{"compound": "C2H5(ads) → CH3(ads) + CH2(ads) on Mo/Si-terminated t-MoSi2(110)", "method": "rev-vdW-DF2", "remark": "not checked against measurements", "reaction energy relative to isolated adsorbed species, without coadsorbate interactions [eV]": -0.04}
{"compound": "AlGaSb2", "space_group": "P-4m2, #115", "system": "substitutional vanadium impurity at the aluminum site, ordered alloy", "method": "DD-RSH-CAM", "remark": "this method missed its lab check on levels", "emission bandwidth at 300 K for electron capture by a center of charge 0 [eV]": 0.22}
{"compound": "CH3CH(CH3)NCCH3/NiAl(100) (Al-terminated)", "method": "rev-vdW-DF2", "smallest bond length between C of the adsorbate and Al of the surface [Å]": 2.07, "smallest bond length between N of the adsorbate and Al of the surface [Å]": 2.00, "length of the longest C-C bond within the adsorbed species [Å]": 1.53, "longest intra-adsorbate C-N bond length [Å]": 1.55}
{"compound": "rhombohedral barium titanate", "system": "Pt_Ba defect", "method": "hybrid DFT (HSE06)", "E_ZPL (electron capture, initial charge +1) [eV]": 2.46, "relaxation energy E_rel (electron capture, initial charge +1) [eV]": 1.11, "⟨ħω⟩ (e⁻ capture, initial q = +1) [meV]": 69, "lower-bound estimate of the Huang–Rhys parameter S for electron trapping in charge state +1": 16.2, "classical barrier for nonradiative electron capture in the +1 charge state [eV]": 0.40, "peak emission energy Eem for electron capture at charge +1 (if radiative) [eV]": 1.34}